r2SCAN on HSE06 geometries predicts that the beryllium-vacancy pair (Be_B–V_N) in B1 N1 (#216) (charge +1, spin 1/2, about C3v symmetry, nucleus: Be with 3 N at 1.60 Å, part of the defect, 2.85 Å from the atom with the most spin) has an isotropic hyperfine coupling constant for ⁹Be of 0.00 MHz, an axial hyperfine constant (A∥ − a_iso)/2 of the ⁹Be nucleus of -1.53 MHz, a C_Q(⁹Be) of 2.22 MHz and a local spin population from Voronoi analysis of 0.111 electrons.
PBEsol on HSE06 geometries predicts that Be on Ga's site in wurtzite GaN (P63mc) (charge 0, spin 1/2, about C3v symmetry, nucleus: Be with 3 N at 1.71 Å, part of the defect, 2.65 Å from the atom with the most spin) has an isotropic hyperfine coupling constant for ⁹Be of -0.16 MHz, an axial hyperfine constant (A∥ − a_iso)/2 of the ⁹Be nucleus of -0.33 MHz, a C_Q(⁹Be) of 1.94 MHz and a local spin population from Voronoi analysis of 0.004 electrons.
PBEsol on HSE06 geometries gives the beryllium-oxygen pair (Be_Ga–O_As) in As1 Ga1 (charge -1, spin 1/2, about Cs symmetry, nucleus: Be with 1 O at 1.62 Å and 3 As at 2.32 to 2.47 Å, part of the defect, 3.75 Å from the atom with the most spin) (remark: this charge is never the stable one) an isotropic hyperfine coupling constant for ⁹Be of 0.03 MHz, an axial hyperfine constant (A∥ − a_iso)/2 of the ⁹Be nucleus of -0.24 MHz, a C_Q(⁹Be) of -0.91 MHz and a local spin population from Voronoi analysis of 0.013 electrons.
DD-PBE0 on HSE06 geometries gives the beryllium-hafnium pair (Be_Al–Hf_Al) in Al1 N1 (charge -1, spin 1/2, about C1 symmetry, nucleus: Be with 4 N at 1.77 to 1.94 Å, part of the defect, 2.92 Å from the atom with the most spin) an isotropic hyperfine coupling constant for ⁹Be of -0.72 MHz, an axial hyperfine constant (A∥ − a_iso)/2 of the ⁹Be nucleus of -0.21 MHz, a C_Q(⁹Be) of 0.42 MHz and a local spin population from Voronoi analysis of 0.004 electrons.